orthorhombic ordered PtGe0.25Si0.75 in Pmc2_1, orthorhombic, +1% uniaxial strain along [010]; r2SCAN; mean atomic volume: 15.5 Å³/atom
cubic CoCd2TeO6 in Fm-3m, cubic; PBE; mean atomic volume: 12.3 Å³/atom